Simulation summary

Formula & Symmetry & Theory & Remark & Formation energy [eV atom⁻¹] \\
\hline
SrYAgS2Se & Cmcm & HSE06 & - & -1.75 \\
Mg4N2BrI & R-3m & r2SCAN & - & -1.00 \\
Sc4GeO8 & C2/m & PBEsol & - & -3.11 \\
W2CrV3 & Amm2 & HSE06 & doubtful: the reference from which the result counts may be unsound & 0.11 \\
WNbSe2Te2 & P3m1 & HSE06 & doubtful: it includes the strain energy of another functional's geometry & -0.53 \\
CdHg4Te5 & Imm2 & TPSS & doubtful: it includes the strain energy of another functional's geometry & -0.17 \\
BaSr2CaTe4 & P2/m & PBEsol+D3(BJ) & doubtful: it includes the strain energy of another functional's geometry & -1.69 \\
gadolinium pyrosilicate (Gd2Si2O7) & C2/m & MACE-MPA-0 (machine-learned potential) & - & -3.36 \\
PtSr2Se & P4/mmm & PBEsol & - & -1.24 \\
In2CdSiO6 & R3 & MACE-MPA-0+D3(BJ) (machine-learned potential) & - & -1.97 \\
PdY3Ba & Pm-3m & PET-OMat-S (machine-learned potential) & - & -0.20 \\
WRh2Al3 & P4/mmm & HSE06 & - & -0.80 \\
RbTl2NbSe4 & I-42m & vdW-DF-cx & - & -0.83 \\
SnPtZn & F-43m & PET-MAD-S 1.6 (machine-learned potential) & - & -0.48 \\
ZnBeSe2 & Cm & r²SCAN+D3(BJ)-ATM & doubtful: it includes the strain energy of another functional's geometry & -0.87 \\
V4C2SSe & P-6m2 & HSE06 & - & -0.78 \\
PtAuScMg & P4mm & PET-MAD-S 1.6 (machine-learned potential) & - & -0.95 \\
PdAuSn & F-43m & SevenNet-0 (machine-learned potential) & - & -0.17 \\
CaSr2Se3 & P-3m1 & PBEsol & - & -2.05 \\
SrNiAlGe2 & I4mm & r2SCAN & - & -0.44 \\
BiSb3S2Te4 & R3m & HSE06+D3(BJ) & - & -0.20 \\
SnPbAuBr7 & P1 & MS2 & doubtful: it includes the strain energy of another functional's geometry & -0.64 \\
AlLuIn2Se4S2 & P1 & PBEsol & - & -0.91 \\
GaInHf2 & Amm2 & LDA & doubtful: it includes the strain energy of another functional's geometry & -0.31 \\